Compound	System	Theory	Δr_Hf, mean in-plane displacement of the nearest Hf atoms away from the guest [angstrom]
one Ne atom on free-standing monolayer 1T-HfS2 with one S vacancy in the upper face	at the maximum of the minimum-energy path through the sheet	r²SCAN+rVV10	0.02